## TaRu3 in P-6m2, temp. 600 K
r2SCAN results
median heat-carrier speed in the least thermally conductive direction: 2.4 km/s
median lifetime of heat-carrying phonons along the direction of lowest thermal conductivity: 6.2 ps

## Sc3In3ZrSe8 in R-3m, temp. 300 K
r2SCAN+rVV10 results
median heat-carrier speed in the least thermally conductive direction: 1.3 km/s
median lifetime of heat-carrying phonons along the direction of lowest thermal conductivity: 6.8 ps

## Ge3AsP2 in C2/m, temp. 600 K
r2SCAN+rVV10 results
median v_g of heat-carrying phonons along the κ_max direction: 2.1 km/s
τ_median of heat carriers along the axis of largest κ: 17 ps

## Y2CuInS4 in Cmcm, temp. 300 K
r2SCAN results
median heat-carrier speed in the least thermally conductive direction: 1.4 km/s
median lifetime of heat-carrying phonons along the direction of lowest thermal conductivity: 11 ps

## BaNb2O6 in Pbam, temp. 300 K
r2SCAN results
median heat-carrier speed in the least thermally conductive direction: 1.8 km/s
median lifetime of heat-carrying phonons along the direction of lowest thermal conductivity: 3.1 ps

## BaBiO(BO3) in Pnma, at 600 K
r2SCAN results
median v_g of heat-carrying phonons along the κ_max direction: 1.6 km/s
τ_median of heat carriers along the axis of largest κ: 3.4 ps

## ordered Mg0.8Cd0.2S in I-4m2, temp. 600 K
r2SCAN results
median heat-carrier speed in the least thermally conductive direction: 2.8 km/s
median lifetime of heat-carrying phonons along the direction of lowest thermal conductivity: 54 ps

## αII-VO(PO4), temp. 600 K
r2SCAN+rVV10 results
median v_g of heat-carrying phonons along the κ_max direction: 2.9 km/s
τ_median of heat carriers along the axis of largest κ: 3.6 ps

## Ba2ZrSe2S2 in I4/mmm, temp. 300 K
r2SCAN+rVV10 results
median heat-carrier speed in the least thermally conductive direction: 1.8 km/s
median lifetime of heat-carrying phonons along the direction of lowest thermal conductivity: 14 ps

## ordered W0.5Mo0.5Te0.5Se1.5 in P-6m2, temp. 300 K
r2SCAN+rVV10 results
median heat-carrier speed in the least thermally conductive direction: 1.3 km/s
median lifetime of heat-carrying phonons along the direction of lowest thermal conductivity: 150 ps

## Tb4N2Se3 in C2/m, temp. 300 K
r2SCAN results
median v_g of heat-carrying phonons along the κ_max direction: 1.6 km/s
τ_median of heat carriers along the axis of largest κ: 14 ps

## KSmPdO3 in C2/m, at 300 K
r2SCAN results
median v_g of heat-carrying phonons along the κ_max direction: 2.7 km/s
τ_median of heat carriers along the axis of largest κ: 13 ps

## Ba2ScGaSe5 in Cmc2_1, temp. 300 K
r2SCAN+rVV10 results
median heat-carrier speed in the least thermally conductive direction: 1.4 km/s
median lifetime of heat-carrying phonons along the direction of lowest thermal conductivity: 24 ps

## Cu2CrSe4 in I-42m, temp. 600 K
r2SCAN+rVV10 results
median heat-carrier speed in the least thermally conductive direction: 1.1 km/s
median lifetime of heat-carrying phonons along the direction of lowest thermal conductivity: 18 ps

## MnPSe3 in C2/m, temp. 600 K
r2SCAN+rVV10 results
median heat-carrier speed in the least thermally conductive direction: 1.6 km/s
median lifetime of heat-carrying phonons along the direction of lowest thermal conductivity: 25 ps

## BaSi(PO4)2 in C2/m, temp. 300 K
r2SCAN results
median v_g of heat-carrying phonons along the κ_max direction: 3.1 km/s
τ_median of heat carriers along the axis of largest κ: 1.5 ps